Computed values

## rubidium mercury thallium chloride RbHgTlCl6 (P312, #149)
PET-OMAD-S (machine-learned potential) results
remark: without LO-TO splitting
highest zone-center phonon frequency: 240 cm⁻¹

## Cs2NaNF6 (Fm-3m, #225), at 9 gigapascals
HSE06 results
lattice constant a: 8.190 Å
density: 5.040 g/cm³
mean distance to the nearest neighbour: 2.065 Å
shortest distance from Cs to its first shell of neighbours: 2.907 Å
longest distance from Cs to its first shell of neighbours: 2.907 Å
change in volume: -14.21 %